Simulation summary

[DD-r2SCAN] InGaZnO4 (P2/m), Sb-for-Ga substitution (Sb_Ga), with its cations ordered, net spin 0 μB at charge +2 and 1 μB at charge +1 (remark: one charge is never the lowest (negative U); such values missed their lab check): vertical optical transition energy for electron ionization at q = +1 = 2.27 eV, vertical optical emission energy, defect to valence band, charge +1 before capture = 1.81 eV
[PBEsol on r2SCAN geometries] Cu (Fm-3m), Ge substituting for Cu at the (111) coherent twin boundary (remark: not checked against measurements): E_seg at the site nearest the fault plane, negative for binding = -0.065 eV
[RPBE on r2SCAN geometries] Mo (Im-3m), Cu on Mo's site at the top of the slip by 1/2[11-1] on (112) (remark: not checked against measurements): E_seg at the site nearest the fault plane, negative for binding = -0.724 eV
[transition-state theory on optB88-vdW//r2SCAN+rVV10] amorphous Ta2O5 with 4.7 OH/nm², bis(ethylcyclopentadienyl)ruthenium adsorbed on a full inhibitor layer of aniline (bound by aniline + OH* → C6H6N* + H2O; 3.9 per nm²), 1.27 nm² cell (remark: not checked against measurements; one patch of a glass that a learned potential made; the slab has a lower form; with estimated vibrations): activation energy for molecular desorption from the Arrhenius equation at 250 °C = 0.86 eV, log10(k_des/s⁻¹) for molecular desorption at 150 °C = 8.0, log10(k_des/s⁻¹) for molecular desorption at 250 °C = 10.0, log10(k_des/s⁻¹) for molecular desorption at 350 °C = 11.3
[harmonic transition-state theory on r2SCAN+rVV10//rev-vdW-DF2] CH3NC(CH3)(O)NCH3(ads) → CH3NC(CH3)O(ads) + CH3N(ads) on Ir(111) (remark: the same calculation in rev-vdW-DF2 missed its lab check on barriers): log10(kf/s⁻¹) at 200 °C = 10.0, log10(kf/s⁻¹) at 300 °C = 10.6, log10(kf/s⁻¹) at 400 °C = 11.0, log10 of the reverse rate constant in s⁻¹ at 300 °C, per site at unit coverages = -6.3
[GGA-PBEsol] interstitial O in a stack of amorphous Al2O3 between TaN(001) electrodes with 4.8 more O per nm², 2.0 Å from the electrode's outer plane at interface 2, 8.0×10¹³ per cm² (remark: one site in one model; the defect moves or rebonds away from this site; includes a wider rearrangement of the stack; not checked against measurements): formation energy with the electron reservoir at the electrode Fermi level and O2 molecules as the atomic reservoir = -3.10 eV
[PBEsol on HSE06 geometries] wurtzite ZnO, Cu-for-Zn substitution (Cu_Zn), charge +1, spin 1, about C1 symmetry: spin population summed over all Cu atoms = 0.79 electrons, spin population summed over all O atoms = 1.05 electrons, spin population summed over all Zn atoms = 0.16 electrons
[r2SCAN+rVV10] freestanding (011)-oriented HfO2 thin film 8 cation layers thick, cut from the ferroelectric orthorhombic Pca2_1 phase, polar axis c, with 1 × (O replaced by 2 Cl) on each face per 37 Å² cell (remark: not checked against measurements; it may have no barrier to the lower form; only metastable): d_7,8 (cation layers numbered from the P+ surface) = 1.484 angstrom
[r2SCAN+rVV10] hydroxylated α-cristobalite SiO2(101) with 4.9 single silanols per nm², reaction O-H* + SiMe3(NEt2) → O-SiMe3* + HNEt2 (first ligand exchange), 1.63 nm² cell (remark: this method missed its lab check on barriers; the saddle covers only part of the step): ΔE‡ (from the adsorbed state) = 0.60 eV, transition state energy with respect to the isolated reactants = -0.42 eV, energy barrier of the reverse surface reaction, from adsorbed products = 1.03 eV, ΔE‡_overall, largest rise from any state to a subsequent one, desorption step included = 0.60 eV
[PBE0-D3(BJ)//ωB97X-D3(BJ)] gaseous B(CH2tBu)Cl2, name: dichloro(neopentyl)borane (remark: not checked against measurements): adiabatic electron affinity Eea = 0.25 eV, vertical detachment energy of the anion = 1.29 eV
[r2SCAN+rVV10] GaN:Sc (25 cat%), layered hexagonal structure with the layers fixed flat, clamped to the wurtzite phase's (0001) plane at -3% biaxial strain, one quasi-random Ga36Sc12N48 cell: mean qB(Ga) = 1.64 e, mean qB(Sc) = 1.89 e, mean qB(N) = -1.70 e
[r2SCAN-D4//ωB97X-D3(BJ)] gas-phase dissociative ionization e⁻ + SiH3(NMe2) → SiH3⁺ + NMe2 + 2 e⁻ (remark: not checked against measurements): thermodynamic threshold (T = 0 K) = 11.78 eV
[HSE] amorphous In3GaZn2O8 with an amorphous Al2O3 overlayer, O atom (bonded to 1 H at 1.02 Å and 2 In at 2.09 to 2.29 Å; bonded to the added H; 0.9 Å into the amorphous In3GaZn2O8 from the interface) at an O vacancy with added 2 H (charge +4; 2.0 Å into the amorphous In3GaZn2O8 from the interface) in a stack (remark: one small model of the interface; includes a wider rearrangement of the stack; the passivant doesn't stay bonded at the defect): net charge on O from ground-state IAO population analysis = -0.73 e
[r2SCAN-D4//ωB97X-D3(BJ)] reaction SiHF2I(g) → SiHFI(g) + F(g) (remark: not checked against measurements): bond dissociation energy (BDE) at 0 K = 6.50 eV
[HSE06 on r2SCAN+rVV10 geometries] freestanding (110)-oriented tetragonal ZrO2 (P42/nmc) thin film with a thickness of 6 cation layers, indexed on a 3.6 × 3.6 × 5.2 Å cell, with 2 HF taken up on each face per 26 Å² cell (remark: not checked against measurements; sensitive to the arrangement of H; the k-mesh can miss a band edge): depth of the bulk conduction band minimum below the mean vacuum level of the two faces = 2.65 eV
[PBE0-D3(BJ)] gas-phase reaction Fe(vtms)(CO)4 → Fe(vtms)(CO)3 + CO, vtms: vinyltrimethylsilane (remark: this method missed its lab check; a ground state's spin is unsure): bond dissociation enthalpy (BDE) at 298 K = 136.1 kJ/mol, ΔrS(298 K, 1 bar) = 149 J/(mol K)
[RPBE ΔSCF on r2SCAN+rVV10 geometries] bare TiN(100), surface Ti atom (bonded to 5 N, and to F of the adsorbate; 0.1 Å above the adsorbate-free surface's top heavy atom) beside reacted hexafluoroacetylacetone (enol) (split into C5H2F5O2 (on Ti) and F (on Ti)), coverage 0.86 per nm² (remark: its lab check passed, but had no case like this; its calibration, in a metal, may not carry over; other products may be lower): Ti 2p3/2 core-level binding energy relative to EF (calibrated against one experimental peak) = 455.54 eV
[optB88-vdW//r2SCAN+rVV10] amorphous Al2O3 with 7.2 OH per nm², reaction [C5H7O2]* + Mo(NMe2)4 → NMe2* + [C5H7O2]Mo(NMe2)3* (Mo(NMe2)4 = tetrakis(dimethylamido)molybdenum) at a full inhibitor layer of acetylacetone (enol) (bound by Hacac + OH* → C5H7O2* + H2O; 3.6 per nm²), 1.11 nm² cell (remark: not checked against measurements; in the adsorbed product the ligand only bridges to the surface; one patch of a glass that a learned potential made; the slab has a lower form): ΔE, separated reactants → adsorbed products = 1.00 eV
[HISS] CuAu-I ordered InGaAs2 (P-4m2), Nb-for-Ga substitution (Nb_Ga), net spin 1 μB at charge +1 and 2 μB at charge 0 (remark: such barriers missed their lab check, and real ones can be far lower): classical activation energy for electron capture at charge +1, from the CC diagram = 0.38 eV, electron capture barrier from Marcus theory (initial charge state +1) = 0.36 eV, Eb,p (classical, CC diagram, q = 0 before capture) = 0.07 eV, activation barrier for capture of a hole at charge 0, Marcus model = 0.07 eV
[LAK on r2SCAN geometries] heavily B-doped 4H-SiC (P6_3mc) with 6.25% substitution on the C sublattice (3.0×10²¹ cm⁻³), periodic array of neutral dopants, site beside 4 Si (quasi-cubic), at the undoped r2SCAN lattice, site symmetry 3m, no spin-orbit coupling (remark: not checked against measurements; another form is close in energy, and other methods may prefer it; its carriers are neither clearly free nor bound): shift upon doping of the lowest component of the split minority-spin CBM = 0.020 eV, spectral weight of the lowest component of the split conduction band minimum in the minority-spin channel = 53 %, ΔE_CBM (doped − undoped, 2nd-lowest sublevel, minority spin) = 0.319 eV, spectral weight of the second-lowest-energy component of the split conduction band minimum in the minority-spin channel = 41 %
[HSE06-D3(BJ)//r2SCAN+rVV10] monolayer h-BN, reaction HfCl4 → HfCl3* + Cl* (dissociative adsorption), 1.35 nm² cell (remark: r2SCAN+rVV10 missed its lab check on barriers; the saddle may be that of another motion): intrinsic activation energy (adsorbed state to transition state) = 2.75 eV, ETS relative to the separated reactants = 2.24 eV, reverse activation energy = 0.15 eV, overall barrier height, max(Ej − Ei) over all states i and later states j = 2.75 eV
[LAK on r2SCAN geometries] amorphous In-Ga-Zn oxide (In:Ga:Zn = 1:1:2), Zn atom (neighbours O at 1.90, 1.92, 1.94 and 2.05 Å; nearest metal Zn at 3.01 Å; 5.85 Å from the defect) at interstitial H (charge 0; as H on metal; nearest metals Zn at 1.7 Å, In at 1.8 Å, Zn at 2.7 Å, Ga at 3.3 Å and In at 3.4 Å) (remark: a learned potential made the glass; the structure isn't a minimum in HSE06; this form is never the stable one in HSE06): s contribution to the local spin moment in the PAW sphere = -0.004 electrons, l = 1 projected spin population in the atom's PAW augmentation sphere = 0.001 electrons, d-projected spin population within the atomic PAW sphere = 0.029 electrons
[RPBE] single Cu adatom on Co(0001) with 0.25 ML Pt substituted into the top layer (remark: the same calculation in r2SCAN+rVV10 missed its lab check on metal adatoms; the added element's arrangement is assumed): Eb of the adatom relative to the free atom (negative = bound) = -2.468 eV
[r²SCAN] amorphous In-Ga-Zn-O (In:Ga:Zn = 4:1:1), In atom (bonded to 5 O and 1 H; to 6 O without the defect; 1.96 Å from the defect) at an O vacancy holding one H (charge +1; as H on metal; the missing O was bonded to 3 In and 1 Ga; nearest metals In at 2.2 Å, In at 2.3 Å, Zn at 2.8 Å, In at 2.8 Å and Ga at 3.3 Å) (remark: not checked against measurements; a learned potential made the glass; without the cell's charged background, about 0.2 eV higher per unit of positive charge; with the core hole its sign may differ): initial-state chemical shift of the In 1s binding energy from its mean in the defect-free film = 0.10 eV, initial-state In 1s core-level binding energy shift relative to the same atom in the defect-free structure = 0.33 eV
[RPBE] Zr at the Σ5 (001) twist grain boundary in fcc Rh, one solute atom per 0.72 nm² (remark: only its sign in r2SCAN was checked against measurements): Rice-Wang change in work of separation per solute atom, solute at its most stable site on either fracture surface (negative if embrittling) = 0.27 eV
[B2GP-PLYP-D3(BJ)//ωB97X-D3(BJ)] DEA reaction of an isolated Bi(OH) molecule yielding Bi⁻ and neutral OH (remark: not checked against measurements): thermodynamic threshold (T = 0 K) = 1.71 eV
[r2SCAN+rVV10//rev-vdW-DF2] surface dissociation step CH3CHCH2* + * → CH3CHCH* + H* on Al/Rh-terminated RhAl(110) (remark: not checked against measurements): ΔE of reaction with adsorbates at infinite separation = 0.10 eV
[ωB97M-V/SMD//B3LYP-D4] aqueous cleavage of the Si-O bond of SiF2-O in the ring SiF2O(SiH2O)2 (a cluster model of strained SiO2) by F⁻, 3 further explicit waters, etchant at 1 mol/L, associative path (remark: this method missed its lab check): electronic complexation energy (reactant complex minus separated reactants) = -48.9 kJ/mol, relative electronic energy of TS1 (Si–F bond forming, separated reactants = 0) = -52.0 kJ/mol, electronic energy of INT1 (adduct) relative to the isolated reactants = -78.1 kJ/mol, electronic energy change from the separated reactants to the second transition state, in which a new Si–O bond is formed = -65.6 kJ/mol, electronic energy of the second reaction intermediate (adduct) measured from the reactants at infinite separation = -91.6 kJ/mol, electronic energy of the third transition state relative to the separated reactants (Si-O breaks and 3 H transfers) = -44.8 kJ/mol
[r2SCAN + Boltzmann transport with a constant relaxation time] Ca2Pd2Ag (Immm), r2SCAN structure, axes a < b < c (remark: this method missed its lab check on Hall coefficients for a constant mean free path): ordinary Hall effect (OHE) coefficient in a weak a-axis magnetic field at 295 K (negative for electrons) = -2.33 ×10⁻¹⁰ m³/C, weak-field ordinary Hall coefficient at 295 K with the magnetic field along the b axis = -4.02 ×10⁻¹⁰ m³/C, low-field ordinary Hall coeff. (295 K, B ∥ c, n-type negative) = -1.25 ×10⁻¹⁰ m³/C, orientationally averaged weak-field ordinary Hall coefficient at 295 K = -2.53 ×10⁻¹⁰ m³/C
[PBE0-D3(BJ)/SMD//B3LYP-D4 with no outer waters] aqueous conversion of [Cu(C3H6NO2)(H2O)] (distorted T-shaped, singlet, ligand bound by 1 amine N and 1 carboxyl O) to [Cu(C3H6NO2)(H2O)2] (T-shaped, singlet, ligand bound by 1 amine N), balanced by liquid water; ligand, in any protonation state: L-alaninate (remark: not checked against measurements): ΔG°(25 °C) = 14.7 kJ/mol
[B3LYP-D4/C-PCM] the third transition state in the aqueous cleavage of the Ti-O bond of Ti(OH)2F-OTi(OH)3 (a cluster model of TiO2) by HCl, 3 further explicit waters, etchant at 1 mol/L, its parts already together, a path on which the metal first binds the new group; at this point: Ti-O breaks: Ti–O_LG distance (LG: leaving group) = 3.119 angstrom, magnitude of the imaginary frequency ν‡ = 61 cm⁻¹
[r2SCAN on r2SCAN+rVV10 geometries] freestanding (101)-oriented Hf0.5Zr0.5O2 thin film 6 cation layers thick, cut from the ferroelectric orthorhombic Pca2_1 phase, polar axis c, Hf and Zr in alternate planes, with 3 H2O taken up on each face and 1 × (H⁺ taken off on the positive face and H⁺ added on the negative face) per 37 Å² cell (remark: not checked against measurements; sensitive to the arrangement of H): vacuum level of the positively polarized surface relative to the negatively polarized surface = 1.26 eV